| compound | space group | system | functional | remark | result |
|---|---|---|---|---|---|
| Y2ZrIn2 | Immm, No. 71 | - | HSE06 hybrid DFT | - | density of states within about 0.2 eV of the Fermi energy 0.848 states/eV per atom |
| PdGe | P213, No. 198 | at 10 GPa | r2SCAN meta-GGA | - | density of states within about 0.2 eV of the Fermi energy 0.292 states/eV per atom |
| 211 MAX phase V2AlC | - | - | DFT-LDA | - | density of states within about 0.2 eV of the Fermi energy 0.541 states/eV per atom |
| PtCdAgZn | P4mm, No. 99 | on the lattice of PtAuAgZn | DFT (PBEsol) | - | density of states within about 0.2 eV of the Fermi energy 0.298 states/eV per atom; orientationally averaged unscreened plasma frequency 6.950 eV; bare in-plane plasma frequency ωp,ab 6.744 eV; Drude plasma energy ħω_p along the c axis 7.346 eV; direction-averaged ρλ 10.54 10⁻¹⁶ Ω m²; ab-plane ρ × λ 10.71 10⁻¹⁶ Ω m² |
| HfTi2Fe | Immm | - | DFT-LDA | - | density of states within about 0.2 eV of the Fermi energy 1.084 states/eV per atom; ⟨vF⟩ 2.319 10⁵ m/s |
| SrMgAl3 | I-4m2, No. 119 | - | r2SCAN meta-GGA | - | density of states within about 0.2 eV of the Fermi energy 0.254 states/eV per atom; orientationally averaged unscreened plasma frequency 4.195 eV; bare in-plane plasma frequency ωp,ab 4.736 eV; Drude plasma energy ħω_p along the c axis 2.817 eV; direction-averaged ρλ 22.49 10⁻¹⁶ Ω m²; ab-plane ρ × λ 18.03 10⁻¹⁶ Ω m² |
| Ta4CN | P-3m1, No. 164 | - | r2SCAN meta-GGA | - | density of states within about 0.2 eV of the Fermi energy 0.355 states/eV per atom; orientationally averaged unscreened plasma frequency 5.574 eV; bare in-plane plasma frequency ωp,ab 5.254 eV; Drude plasma energy ħω_p along the c axis 6.165 eV; direction-averaged ρλ 11.23 10⁻¹⁶ Ω m²; ab-plane ρ × λ 12.37 10⁻¹⁶ Ω m² |
| HgO | R3m, No. 160 | - | DFT-LDA | - | density of states within about 0.2 eV of the Fermi energy 0.089 states/eV per atom |
| AuSi | Immm | - | AM05 | - | density of states within about 0.2 eV of the Fermi energy 0.274 states/eV per atom; ⟨vF⟩ 7.624 10⁵ m/s |
| HfTa4 | C2/m, No. 12 | - | DFT (PBEsol) | - | density of states within about 0.2 eV of the Fermi energy 1.475 states/eV per atom |
| Al4NAs3 | Amm2, No. 38 | - | vdW-DF-cx | doubtful: the average over energy may be far from the value at the Fermi level itself, and can even change the other way | density of states within about 0.2 eV of the Fermi energy 0.112 states/eV per atom |
| B2 TiCo | Pm-3m | - | HSE06 hybrid DFT | - | density of states within about 0.2 eV of the Fermi energy 0.300 states/eV per atom; spin polarisation in the vicinity of the Fermi level 62.13 %; largest atomic spin magnetic moment 1.679 μB |
| SrAuIn2Ge | I4mm, No. 107 | - | HSE03 | - | density of states within about 0.2 eV of the Fermi energy 0.230 states/eV per atom |
| Y2NiIn | P4/mmm, No. 123 | - | DFT (PBEsol) | - | density of states within about 0.2 eV of the Fermi energy 0.675 states/eV per atom; GH 34.35 GPa; Young's modulus E in the Hill approximation 89.35 GPa; elastic stiffness c11 126.3 GPa; elastic stiffness c12 40.11 GPa; elastic stiffness c13 58.64 GPa |
| Y2Ir2Ag | Immm | - | DFT (PBEsol) | - | density of states within about 0.2 eV of the Fermi energy 0.524 states/eV per atom; GH 38.09 GPa; Young's modulus E in the Hill approximation 104.0 GPa; orientationally averaged unscreened plasma frequency 4.061 eV; direction-averaged ρλ 15.71 10⁻¹⁶ Ω m²; ν (Hill average) 0.366 |
| Ta4GaAlC2 | P-6m2, No. 187 | - | r2SCAN meta-GGA | - | density of states within about 0.2 eV of the Fermi energy 0.326 states/eV per atom |